{"compound": "Ir12Fe3V", "space_group": "No. 123", "method": "r2SCAN", "largest spin moment within a sphere [μB]": 3.26}
{"compound": "Nb4RhIr3", "space_group": "Pmmm", "method": "r2SCAN", "elastic constant (C44) [GPa]": 142, "elastic constant (C55) [GPa]": 129, "elastic constant (C66) [GPa]": 128}